crystal; space group; case; functional; remark; result
MgGeAsP; I2₁2₁2₁; -; DFT (r2SCAN); -; bulk modulus 66 GPa
Co₂B (dicobalt boride); I4/mcm; -0.8% biaxial strain in the (001) plane; MACE-MPA-0 (machine-learned potential); without LO-TO splitting; top optical phonon 521 cm⁻¹